compound & symmetry & system & method & remark & result \\
\hline
gas-phase abstraction Rh(EtCp)(chd) + OH → Rh(cyclo[C(CH2CH2)CHCHCHCH])(chd) + H2O & - & chd: 1,3-cyclohexadiene & ωB97X-D3(BJ) & - & activation entropy at 298 K and 1 bar (from separated reactants, doublet path) -147.6 J/(mol K); zero-point contribution to the activation enthalpy (from separated reactants, doublet path) -4.7 kJ/mol \\
bare AlN(10-10) & - & ordered monolayer of the phosphonic acid C12H24F3O3P (R-PO(OH)2 → RPO3H* + H*, R = 12,12,12-trifluorododecyl, H* on a surface anion) & r2SCAN+rVV10 on rev-vdW-DF2 geometries & this kind of calculation missed its lab check; at one density or more, protons moved, so the layer isn't quite the equation's product; at one density or more, the molecules pull a cation off the surface, and may etch it & packing density with the lowest energy per molecule (out of 2.59, 3.24 and 4.32) 3.24 molecules/nm² \\
adsorbate-free Al(111) & - & reaction Ti(NMe2)4 → Ti(NMe2)3* + NMe2* (dissociative adsorption), 1.10 nm² supercell & rev-vdW-DF2//r2SCAN+rVV10 & not checked against measurements & adsorption energy before reaction (negative if bound) -1.31 eV; reaction energy (from the separated reactants to the product) -1.13 eV \\
a stack of MoSe2, MoSe2 and WSe2 (bottom to top) in AbA BaB AbA stacking & - & sites lettered from the bottom, anions in capitals, strained to a common lattice & optB86b-vdW & not checked against measurements; sensitive to the choice of valence shells & interlayer binding energy (per interface) 25.35 meV/Å² \\
diffusion of the pair of substitutional Pt and a vacancy on Ni sites along the Σ3 (111)[1$\bar{1}$0] symmetric tilt grain boundary in CsCl-type NiAl & - & - & r²SCAN & not checked against measurements; a lower path may exist & migration barrier (along [1-10]) 2.72 eV; migration barrier (along [11-2]) 2.72 eV; migration barrier in the easiest direction minus the bulk's -0.34 eV; migration barrier in the easiest direction minus the bulk's, plus the segregation energy -0.80 eV \\
monoclinic hafnium dioxide & - & pair made of a vacant hafnium site and interstitial hydrogen (Va$_\text{Hf}$–H$_\text{i}$), net magnetization 0 μB (q = +1), 1 μB (q = 0), metastable geometry for q = 0 & r²SCAN & from an extrapolated curve; such values missed their lab check & relaxation energy (charge +1, from the geometry of charge 0) 1.50 eV \\
amorphous In-Ga-Zn oxide (In:Ga:Zn = 3:1:2) & - & O atom (bonded to 1 In, 1 Ga and 1 Zn; 2.69 Å from the defect) at an O vacancy holding one H (charge -1; as H on metal; the missing O was bonded to 3 In and 1 Ga; nearest metals In at 2.0 Å, Ga at 2.1 Å, In at 2.2 Å, In at 2.2 Å and Zn at 3.3 Å) & LAK on r2SCAN geometries & such values missed their lab check; a learned potential made the glass; it may ionize in a larger cell; metals trap two of the electrons, and in HSE06 such forms are almost never as stable as charge +1 & quadrupole coupling C_Q of ¹⁷O 3.72 MHz \\
amorphous phase of In-Ga-Zn-O with 2:1:2 cation stoichiometry & - & O atom (bonded to 2 In and 2 Zn; 2.92 Å from the defect) at an O vacancy (charge +2; the missing O was bonded to 2 In, 1 Ga and 1 Zn; nearest metals Zn at 2.0 Å, Ga at 2.5 Å, In at 2.6 Å, In at 2.7 Å and Ga at 2.8 Å) & r²SCAN & not checked against measurements; a learned potential made the glass; without the cell's charged background, about 0.2 eV higher per unit of positive charge; with the core hole its sign may differ & initial-state O 1s binding-energy shift (relative to its element's mean in the defect-free film) 0.18 eV; initial-state O 1s binding-energy shift (relative to the same atom without the defect) 0.23 eV \\
gaseous c-C4H3F5 & - & name: 1,1,2,2,3-pentafluorocyclobutane & CCSD(T)//ωB97X-D3(BJ) & - & vertical ionization energy 12.08 eV; adiabatic ionization energy 10.68 eV \\
beta-Si3N4 & P63/m & B on Si's site next to Si on N's site, charge +1, spin 1/2, on the N site with 3 Si at a mean 1.73 Å, about C1 symmetry, nucleus: N with 1 B at 1.51 Å and 2 Si at 1.74 to 1.75 Å, 2.78 Å from the atom with the most spin & r2SCAN on HSE06 geometries & in a test radical the isotropic part was over 25% off the all-electron value & isotropic ¹⁴N hyperfine coupling a 30.3 MHz; axial ¹⁴N hyperfine coupling b (A∥ = a + 2b) 6.42 MHz \\
N_O near the a-SiO$_{2}$/a-InGaZnO$_{4}$ interface & - & depth in a-InGaZnO$_{4}$ = 6.5 Å, relative to interface 1 & HSE06 & one site in one model; a metastable level; the glass itself may hold the carrier; includes a wider rearrangement of the stack; an unsure charge correction; this method missed its lab check & transition level above valence band of amorphous InGaZnO4 (+3/+2) 2.25 eV \\
amorphous ternary oxide containing gallium and zinc in a mole ratio of 1 to 5 & - & Ga atom (bonded to 4 O at 1.84 to 1.88 Å), defect-free, melt-quenched sample 4 & HSE06 on r2SCAN geometries & such values missed their lab check; a learned potential made the glass & quadrupole coupling C_Q of ⁷¹Ga 7.8 MHz \\
adsorbed OH on RhAl(110) (mixed Al/Rh termination, O precoverage 8.9 nm⁻²) & - & supercell area of 1.01 nm² & rev-vdW-DF2 & the surface itself rearranges; may include a further rebuilding of the surface & shortest bond from adsorbate O to surface Al 1.70 Å; O-H bond length within the adsorbate 0.96 Å \\
4H-carborundum & - & pair made of fluorine substituting for carbon and scandium substituting for silicon (F$_\text{C}$–Sc$_\text{Si}$), 4H polytype, charge -1, spin 1/2, on the hexagonal site of Si and the quasi-cubic site of C, about Cs symmetry, nucleus: C with 4 Si at 1.88 to 1.89 Å, 6.36 Å from the atom with the most spin, mean of 2 alike & r2SCAN on HSE06 geometries & - & net spin on the atom (in its Voronoi cell) 0.011 electrons \\
Al$_{2}$O$_{3}$(1$\bar{1}$02) (α phase, clean surface) & - & surface Al atom (bonded to 5 O, and to O of the adsorbate; 0.2 Å below the adsorbate-free surface's top heavy atom) beside intact adsorbed MeOH, 0.82 nm⁻² coverage & HSE06 ΔSCF on r2SCAN+rVV10 geometries & - & core-level Al 2p3/2 binding-energy shift (relative to the substrate's own line) 0.14 eV \\
anatase TiO2 with 1 In for Ti and 1 F for O in 16 formula units & - & lowest arrangement found, stress-free, space group Pmm2, the ideal anatase cell's axes a ≤ b & PBEsol & the same calculation in PBEsol on the r2SCAN+rVV10 structure missed its lab check & optical permittivity along a 6.31; optical permittivity along b 6.58; optical permittivity along c 6.00 \\